First-principles data

formula & system & theory & remark & isotropic ¹⁰⁷Ag hf constant [MHz] & axial component b of the ¹⁰⁷Ag hyperfine tensor (A$_∥$ = A$_{iso}$ + 2b) [MHz] \\
\hline
B4 zinc monoxide & Ag$_{\mathrm{Zn}}$-H$_{\mathrm{i}}$, charge +1, spin 1/2, about Cs symmetry, nucleus: Ag with 3 O at 2.02 to 2.17 Å and 1 H at 2.05 Å, part of the defect and with the most spin & r2SCAN on HSE06 geometries & transition-metal guests' couplings missed their lab check; sensitive to the k-mesh; the orbital term is left out, and may be large & -16.4 & 20.4 \\